PBEsol ΔSCF on r2SCAN+rVV10 geometries run on Si(100)-(2×1), with one OH and one H on each dimer, and every OH on the same side of the row, surface Si atom (bonded to H and 2 Si, and to C of the adsorbate; 1.4 Å below the adsorbate-free surface's top heavy atom) beside reacted acetic acid (inserted into a surface Si-Si bond), coverage 0.85 per nm² (remark: other products may be lower) finished: Si 2p3/2 core ionization energy (relative to the vacuum level of the surface with no adsorbate, calibrated using one experimental peak) = 104.09 eV, Si 2p3/2 core-level shift with respect to the substrate line = 0.38 eV